Calculated properties

BiErZr in P4/nmm, No. 129, at 4.5 gigapascals by r2SCAN => DOS spin polarization near EF -67.29 %, maximum local spin moment 2.560 μB
AgEuFS in P4/nmm, No. 129 by MGGAC => DOS spin polarization near EF 98.05 %, maximum local spin moment 6.553 μB
InMnNb in P6_3/mmc, No. 194 by HSE06 (remark: doubtful) => DOS spin polarization near EF 7.02 %
Ce2Ir3PdSi4 in P-4m2, at 7.5 GPa by PBEsol => DOS spin polarization near EF 1.39 %, maximum local spin moment 0.095 μB
CrN4Nb3 in R-3m, No. 166, using the Hf3CrN4 cell parameters by SCAN+rVV10 => DOS spin polarization near EF 3.99 %
BrCl5Cs2V in I4mm, No. 107 by PBEsol => DOS spin polarization near EF 100 %, maximum local spin moment 0.995 μB
AlCo2Nd2 in Immm, No. 71, at 5 gigapascals by PBEsol => DOS spin polarization near EF 75.88 %, maximum local spin moment 2.984 μB
ClCuLaO7Sb2 in P4/mmm, No. 123 by PBEsol => DOS spin polarization near EF -21.90 %, maximum local spin moment 0.575 μB
O2V in Cmcm, No. 63, (001) plane strained biaxially by +1.5% by r2SCAN => DOS spin polarization near EF 99.52 %, maximum local spin moment 1.731 μB
Br5Rb2V in I4mm, No. 107 by r2SCAN => DOS spin polarization near EF 100 %, maximum local spin moment 1.967 μB
CaCoP2Rh in I-4m2, No. 119, ε_biax = +1.5% in the (100) plane, all other strains zero by PBEsol => DOS spin polarization near EF 18.94 %, maximum local spin moment 0.557 μB, mean in-plane stress σ∥ (positive = tensile) 4.070 GPa
BaRhTeO6 in P312 by r2SCAN => DOS spin polarization near EF -99.86 %, maximum local spin moment 0.588 μB
Ni2Co3Ru5 in Amm2, Amm2 order with 50% unlike pairs by OFR2 => DOS spin polarization near EF -5.56 %, maximum local spin moment 1.178 μB
Co3Mo2Ru in R-3m, No. 166 by r2SCAN => DOS spin polarization near EF -19.26 %, maximum local spin moment 1.709 μB
SSe3V2 in Pmn2_1, No. 31, ε_biax = +3% in the (001) plane, all other strains zero by r²SCAN+rVV10 => DOS spin polarization near EF 77.65 %, maximum local spin moment 1.362 μB, energy difference ΔE with respect to the unstrained lattice 15.16 meV atom⁻¹, mean in-plane stress σ∥ (positive = tensile) 3.801 GPa
Al3Co2Fe2Si in P4/mmm, No. 123, ordered, space group P4/mmm, 8% unlike pairs by N12 (remark: doubtful: the run may have ended in a false, metastable or unconverged electronic or spin state) => DOS spin polarization near EF -19.61 %
B2Fe3Ho in P6/mmm, No. 191 by PBEsol => DOS spin polarization near EF -62.86 %, maximum local spin moment 3.661 μB
Co3Zn4 in R-3m, No. 166 by PBEsol => DOS spin polarization near EF -55.29 %, maximum local spin moment 1.634 μB, Voigt-Reuss-Hill Poisson ratio ν_VRH 0.402, polycrystalline longitudinal sound velocity 4.654 km s⁻¹, vt (polycrystal) 1.885 km s⁻¹, elastic-constant Debye temperature TD 277.8 K
CN2Ni in P6_3/mmc, No. 194, using the PbCN2 cell parameters by vdW-DF-cx => DOS spin polarization near EF -30.69 %, maximum local spin moment 1.418 μB
IrMn7 in Fm-3m, -0.5% uniaxial strain along [001] by PBEsol (remark: doubtful) => DOS spin polarization near EF 6.56 %
ScMn2 in Fd-3m by vdW-DF-cx => DOS spin polarization near EF 21.35 %
CrHfMnO6 in P312, No. 149 by r2SCAN => DOS spin polarization near EF 100 %, maximum local spin moment 2.810 μB
CeCu2Sn2 in I4/mmm, No. 139 by MS1 => DOS spin polarization near EF 20.85 %, maximum local spin moment 0.913 μB
CuF6Pt in R-3, No. 148, at 4 gigapascals by r2SCAN => DOS spin polarization near EF -100 %, maximum local spin moment 0.771 μB